DFT results

Compound  Space group  System  Method  Remark  Formation enthalpy [eV]
TaMoS3Se  P3m1  neutral Mo on the S site (Mo_{S}) (site 1 of 3), 24-atom supercell, elemental reference states  DFT-PBE  doubtful: it includes the strain energy of another functional's geometry  4.14